| Formula | Space group | Theory | Theoretical band gap E<sub>g</sub> [eV] |
|---|---|---|---|
| orthorhombic Sr<sub>3</sub>SbAs | Pmmn, no. 59 | DFT-HSE06 | 1.41 |
| monoclinic C<sub>8</sub>H<sub>7</sub>KO<sub>2</sub>S | P2<sub>1</sub>/c, no. 14 | DFT-HSE06 | 4.31 |
| trigonal SrAlRuO<sub>6</sub> | P312, no. 149 | DFT-HSE06 | 1.36 |
| orthorhombic Tl<sub>3</sub>WO<sub>7</sub> | Cmcm, no. 63 | DFT-r2SCAN | 0.00 |